* CuIn2Se3Cl(0 1 0) surface [No. 8], 4.1 Å film: r2SCAN mean distance to the nearest neighbour 2.395 Å, distance between the film's outermost nuclei 3.362 Å, shortest distance between two atoms 2.222 Å
* SrCuBi [No. 160]: PET-OMat-S (machine-learned potential) bulk modulus 35 GPa